Computed values

According to optB88-vdW on rev-vdW-DF2 geometries, an ordered monolayer of the phosphonic acid C4H11O3P (R-PO(OH)2 → RPO3H* + ½ H2, R = butyl) on pristine Cu(100) (remark: not checked against measurements; a small difference, which magnifies errors; at one density or more, a proton has passed between the heads, so the equation gives their average form) has a ΔE<sub>rxn</sub> per additional molecule for a coverage change from 4.51 to 5.26 nm⁻² (exothermic if negative) of -2.1 eV.